Formula & Symmetry & Functional & Thermal expansion coefficient along the c axis at 300 K calculated with r2SCAN [10⁻⁶/K] \\
\hline
Mg$_2$Hf$_3$Ta$_2$N$_8$H$_2$ & R-3m & r2SCAN+rVV10, quasi-harmonic to first order & 11.4 \\
Sr$_2$Hf$_7$O$_{16}$ & R-3 & r2SCAN, quasi-harmonic to first order & 6.7 \\